Calculated properties

formula, space group, system, functional, remark, result
Si, -, "C-vacancy pair (C_Si–v_Si), at the energy minimum of the migration path", PBEsol, a rival form or path lies close; the same calculation in r2SCAN missed its lab check, "relaxation volume of the defect with charge -1, electron chemical potential at the VBM -36.1 Å³; charge-state -1 relaxation volume, Fermi level pinned to the conduction band edge -33.1 Å³"
3C-SiC, F-43m, "Si on C's site, in its lowest form at each charge", HSE06, not checked against measurements, "relaxation volume of the defect with charge +1, electron chemical potential at the VBM 14.5 Å³; charge-state +1 relaxation volume, Fermi level pinned to the conduction band edge 14.1 Å³; gradient of formation energy against tensile biaxial strain, (001) plane, charge +1, p-type limit (E_F at VBM) -279 meV/%; strain derivative of the defect formation energy for uniaxial stress along [110] (tensile strain positive), charge state +1, E_F at the VBM, minimum over defect orientations -175 meV/%; strain coefficient of the formation energy (tension positive) for uniaxial loading along [110] with free lateral relaxation, most positive over orientations, charge +1, Fermi level at E_V -120 meV/%"
InGaZnO₄, P2/m, "Ga-O pair (Ga_Zn–Oᵢ), cation-ordered structure, lowest-energy configuration for each charge state", HSE06, not checked against measurements, "relaxation volume of the defect with charge -1, electron chemical potential at the VBM 9.5 Å³; charge-state -1 relaxation volume, Fermi level pinned to the conduction band edge 5.8 Å³; gradient of formation energy against tensile biaxial strain, (001) plane, charge -1, p-type limit (E_F at VBM) -279 meV/%; dE^f/dε under [100] uniaxial tension, charge state -1, E_F = E_V -76 meV/%"
cubic Y₂O₃, Ia3̄, "O-O pair (Oᵢ–Oᵢ), energetically preferred configuration in each charge state", DD-r2SCAN, not checked against measurements, "relaxation volume of the defect with charge +1, electron chemical potential at the VBM 16.7 Å³; charge-state +1 relaxation volume, Fermi level pinned to the conduction band edge 21.4 Å³"
HfO₂, Pca2₁, "O interstitial (Oᵢ), energetically preferred configuration in each charge state", DD-r2SCAN, not checked against measurements, "V_rel (q = 0) 6.4 Å³; slope of the defect formation energy versus biaxial strain in the (001) plane (tensile positive) for charge state 0 -41 meV/%; ∂E_form/∂ε for [100] uniaxial loading with free lateral relaxation, tensile strain positive, charge 0 -18 meV/%"
α-Al₂O₃, -, "missing O atom (v_O), energetically preferred configuration in each charge state", r²SCAN, not checked against measurements, "V_rel (q = 0) -1.0 Å³; slope of the defect formation energy versus biaxial strain in the (001) plane (tensile positive) for charge state 0 28 meV/%; strain sensitivity of the defect formation energy under [100] uniaxial tensile stress, signed minimum over orientations (q = 0) -6 meV/%; strain derivative of the defect formation energy for uniaxial stress along [100] (tensile strain positive), charge state 0, maximum over defect orientations 18 meV/%"
GaN, -, "B-F pair (B_Ga–Fᵢ), energetically preferred configuration in each charge state", HSE06, not checked against measurements, "V_rel (q = 0) 0.7 Å³; slope of the defect formation energy versus biaxial strain in the (001) plane (tensile positive) for charge state 0 -108 meV/%; strain sensitivity of the defect formation energy under [100] uniaxial tensile stress, signed minimum over orientations (q = 0) -106 meV/%; strain derivative of the defect formation energy for uniaxial stress along [100] (tensile strain positive), charge state 0, maximum over defect orientations 103 meV/%"
HfZrO₄, Pc, "Cu replacing Hf (Cu_Hf), ordered phase of the alloy, minimum-energy defect configuration at each q", HSE06, not checked against measurements, "relaxation volume of the defect with charge -3, electron chemical potential at the VBM 8.5 Å³; charge-state -3 relaxation volume, Fermi level pinned to the conduction band edge 3.3 Å³; gradient of formation energy against tensile biaxial strain, (001) plane, charge -3, p-type limit (E_F at VBM) -97 meV/%; dE^f/dε under [100] uniaxial tension, charge state -3, E_F = E_V 21 meV/%"